First-principles data

Ni₇AuIn₄ in P6̄m2, under 8 GPa by PBEsol → lattice parameter along the a axis 4.263 Å, c-axis length 10.34 Å, mass density 10.89 g/cm³, avg. NN distance rNN 2.481 Å, shortest Ni nearest-neighbour distance 2.461 Å, maximum first-shell Ni–neighbour separation r_max 2.824 Å